Simulation summary

Y3Pd2 (P4/mbm), (110) surface / r2SCAN / workfunction 2.97 eV
Co₈NbHf₃ (No. 160) / r2SCAN / bulk modulus B_0 190 GPa
BiPt₂Sb (No. 187) / r2SCAN+rVV10 / bulk modulus B_0 134 GPa
AuV₃C₂ (No. 10) / r2SCAN / magnetization M 0.00 μ_B/atom
Bi₄Ca₁₂SrSe₂Br₁₀ (No. 139), (1 1 0) surface / r2SCAN / E_surf 0.66 J m-2
Pb₄Pt₃Ir (No. 11), (0 1 2) surface / r2SCAN / E_surf 0.77 J m-2
zinc blende YN / r2SCAN / D_calc 4.68 g/cm3 / cohesive energy (E_coh) 6.12 eV/atom [experiment: YN (Fm-3m): cohesive energy 1197 kJ/mol (heats of formation); YN (cubic, Fm-3m): density 5.9 g/cm³ (theoretical (fully dense) density)]
TiCu₃O₄ (No. 2), (1 2 1̄) surface, on: cation / r2SCAN+U (remark: with the H2O split) / E_ads (H₂O, metal/metalloid ion site) -0.93 eV / adsorption energy difference (CO minus H₂O) at a metal or metalloid cation site 0.40 eV
Nb5S8 (P312) / r2SCAN+rVV10 / volume 18.5 Å^3/atom
ordered Ga₀.₂Al₀.₈N (No. 4), (1 0 2̄) surface / r2SCAN+rVV10 / E_surf 2.58 J m-2
Ti₃N (No. 182) / r2SCAN / magnetization M 0.00 μ_B/atom
Ag₁₅Li₅Po₃ (No. 147) / r2SCAN / magnetization M 0.00 μ_B/atom
Na₂Y₂CuB₃O₉ (No. 46) / r2SCAN / magnetization M 0.00 μ_B/atom
SnCa₂GeTe₄ (No. 160) / r2SCAN+rVV10 / volume 30.7 Å^3/atom
Zr₃Y₄Ce₂O₁₄Cl₂F₂ (No. 164) / r2SCAN+rVV10 / volume 13.8 Å^3/atom
W₂Y₂La₂CaO₁₂ (No. 12) / G0W0 with spin-orbit coupling / computed band gap 3.30 eV